Calculated properties

r2SCAN+rVV10 predicts that a C atom (bonded to 3 H and C; one of 2 alike) of intact adsorbed ZnEt2 on a-InGaZnO4 (6.9 OH/nm²) (adsorption density 0.43 nm⁻²) (remark: one small patch, and a learned potential made the glass; the surface is metastable, as it has a lower form) has a shortest C–H bond length of 1.09 Å, a maximum bond distance r_max(C–H) of 1.10 Å, a C-C bond distance of 1.53 Å and a z − z(top heavy atom of the adsorbate-free surface) of -0.1 Å.